Computed values

YPt3/Ge(110) / r2SCAN with HSE06 band edges (remark: this method failed its lab check) / n-SBH: 0.56 eV / p-SBH: 0.10 eV
tetragonal Zr5Te4(110)/α-Mg3Sb2(0001) stack / r2SCAN+rVV10 with HSE06 band edges (remark: this method failed a lab check: a barrier's change between two metals on one substrate) / n-SBH: 0.36 eV / p-SBH: 0.15 eV
hexagonal Nb2AlC(0001)/rhombohedral Y6WO12(11-20) stack / r2SCAN+rVV10 with HSE06 band edges (remark: this method failed a lab check: a barrier's change between two metals on one substrate) / n-SBH: 0.17 eV / p-SBH: 4.25 eV
amorphous LaYO3 on 4H-SiC / r2SCAN with hybrid band edges (remark: a learned potential made the glass; this method failed a lab check: barrier for electrons) / conduction band offset (LaYO3 minus 4H-SiC): -0.042 eV
a-Ca0.8Hf0.2O1.2 on top of GaN / r2SCAN with hybrid band edges (remark: a learned potential made the glass; this method failed a lab check: barrier for electrons) / conduction band offset (Ca0.8Hf0.2O1.2 minus GaN): 1.354 eV
Au(111) on SnO2-ended BaSnO3(001) (cubic perovskite structure) / r2SCAN+rVV10 with HSE06 band edges / n-SBH: 0.70 eV
a-HfO2 on top of Si / r2SCAN with hybrid band edges (remark: a learned potential made the glass; this method failed its lab check) / conduction band offset (HfO2 minus Si): 1.608 eV / valence band offset (barrier for holes from Si into HfO2): 3.508 eV; vs experiment: the interface of Si with HfO2: conduction band offset = 1.5 eV (HfO2's edge is the higher, approximate), valence band offset = 2.5 eV (in size, film, internal photoemission)
CoSi/Si(111), with interfacial Zn / r2SCAN with HSE06 band edges (remark: this method failed its lab check) / n-SBH: 0.49 eV / p-SBH: 0.63 eV
α-Ti3AlC2(0001)/cuprite Cu2O(111) stack / r2SCAN+rVV10 with HSE06 band edges (remark: this method failed a lab check: a barrier's change between two metals on one substrate) / n-SBH: 0.83 eV / p-SBH: 1.12 eV
RuB2/6H-SiC(0001) / r2SCAN with HSE06 band edges (remark: this method failed its lab check) / n-SBH: 1.70 eV / p-SBH: 1.21 eV
AuIn2(111)/1L PdSe2 junction / r2SCAN+rVV10 with HSE06 band edges (remark: the sheet didn't stay whole; this method failed a lab check: a barrier's change between two contacts, against spectra) / n-SBH: 0.721 eV / p-SBH: 1.524 eV
ZrIr3/InAlAs2(001) / r2SCAN with HSE06 band edges (remark: this method failed its lab check) / n-SBH: 0.69 eV / p-SBH: 0.67 eV